Compound	Symmetry	Case	Method	Remark	Result
hafnia (HfO$_{2}$)	#137	Ti in an interstitial position	r2SCAN	the spin is unsure; a lower state may be missing	local moment on the Ti atom (charge +2, in its PAW sphere) 1.32 μB; local moment on the Ti atom (charge +1, in its PAW sphere) 0.66 μB
4H-silicon carbide	-	Ti in an interstitial position	r2SCAN	the spin is unsure; a lower state may be missing	local moment on the Ti atom (charge +2, in its PAW sphere) 1.17 μB; local moment on the Ti atom (charge +1, in its PAW sphere) 1.57 μB; local moment on the Ti atom (charge 0, in its PAW sphere) 1.04 μB
zinc blende ZnSe	#216	Ti in an interstitial position	r2SCAN	the spin is unsure; a lower state may be missing	local moment on the Ti atom (charge +1, in its PAW sphere) 1.96 μB